Simulation summary

Crystal; Space group; Case; Functional; Remark; Result; experiment
cubic Ag2CoSn; F-43m; (110)-oriented surface, 4.5 Å thick film; PBEsol; -; magnetic moment 0.26 μB/atom; -
hexagonal NbWS4; P-6m2; -; vdW-DF-C09; -; N(E) within ~0.4 eV of E_F 0.362 states/eV per atom; -
La2S3; Pnma; -; revPBE+D3; doubtful: it includes the strain energy of another functional's geometry; formation energy -2.32 eV/atom; formation enthalpy -1287 kJ/mol (orthorhombic)
rhombohedral SnCSi6; R3m; (11-20)-oriented surface, 11.2 Å thick film; PBEsol; -; work function φ 4.24 eV; -
tetragonal RuIr; P4/mmm; neutral vacant Ir site (Va_Ir), supercell of 32 atoms, under iridium-rich conditions; PBEsol; -; defect formation energy 3.17 eV; -
B20 CoSi; P213; In substituting for Si, 1 in 16; WC; doubtful; "total spin magnetic moment of the cell 0.266 μB; largest on-site spin moment 0.028 μB"; -
rhombohedral GaAl3O6; R3; Sn incorporated on the Ga sublattice (Sn_Ga), substitution level 1/4; PBE; -; "total spin magnetic moment of the cell 0.926 μB; largest on-site spin moment 0.325 μB"; -
WMo; Cmme; neutral N interstitial, under -1.6% of biaxial strain in the (001) plane ({110} on the underlying cubic axes), 36-atom cell, W-rich; r2SCAN; doubtful: it includes the strain energy of another functional's geometry; defect formation energy 1.50 eV; -
tetragonal Si2GeSn; P-4m2; neutral Ge-on-Sn antisite defect (Ge_Sn), 32-atom host supercell, chemical potentials taken from the elemental phases; MACE-MPA-0 (machine-learned potential); -; defect formation energy -0.23 eV; -
monoclinic In2Sb2SeTe5; Cm; -; PBE+D3; -; formation energy -0.25 eV/atom; -
orthorhombic PtNiSi2; Pmc21; (010)-oriented surface, 17.2 Å thick film; LDA; -; calculated band gap 0.00 eV; -
zinc-blende GaAs; F-43m; (110) surface, 16.0 Å film; MS2; -; ionisation energy 5.10 eV; ionisation energy 5.4 eV (single crystal, (110) face, cleaved surface, photoelectric yield spectra)
rhombohedral MnNiTe2; R-3m; (11-20)-oriented surface, 5.7 Å thick film; AM05; doubtful: it includes the strain energy of another functional's geometry; surface energy σ 0.72 J m⁻²; -
β-CuCl; -; (11-20)-oriented surface, 3.8 Å thick film; PBE; -; calculated band gap 1.60 eV; bulk CuCl (phase not stated): band gap 3.4 eV (4.2 K, direct)
tetragonal MnCo2Pd; P4mm; (110)-oriented surface, 3.9 Å thick film; PBE; -; work function φ 4.53 eV; -
tetragonal YTiGe; P4/nmm; neutral vacant Y site (Va_Y), simulation box of 24 atoms; PBEsol; -; "mean outward relaxation of the nearest neighbours around the defect 0.011 Å; max. displacement of host atoms 0.199 Å"; -
monoclinic Mo3S4Se2; Cm; atomically thin sheet, 2-layer slab; PBE+D3(BJ); -; cleaving energy 0.53 J m⁻²; -
monoclinic InGaSe2; Cm; atomically thin sheet, 4-layer slab; HSE06@PBE; -; calculated smallest valence-to-conduction band gap at the same k-point 2.157 eV; -
trigonal Ga2AlP2Sb; P3m1; Ge incorporated on the P sublattice (Ge_P) (next to 1 Al and 3 Ga), substitution level 1/8; MACE-MPA-0+D3(BJ) (machine-learned potential); -; substitution energy E_sub 1.06 eV; -
monoclinic Hf2ZrSe3Te3; Cm; atomically thin sheet, 2-layer slab; PBE+D3(BJ); -; "mean nearest-neighbour distance 2.731 Å; distance between the outermost atomic planes 10.17 Å; mean interlayer distance 6.477 Å"; -
hexagonal TaNb2N3; P-6m2; O incorporated on the N sublattice (O_N) (next to 6 Nb), 16.7% O-doped; PBE; doubtful; N(E) within ~0.4 eV of E_F 0.245 states/eV per atom; -
B3PN2; Cmc21; -; PBEsol; -; m_h* (harmonic average over directions) 0.714 mₑ; -
orthorhombic HfZr3C2N2; Cmmm; -; PBE; -; formation energy -1.39 eV/atom; -
tetragonal Mg3PbO4; I4mm; -; LDA; -; effective mass of electrons 0.93 mₑ; -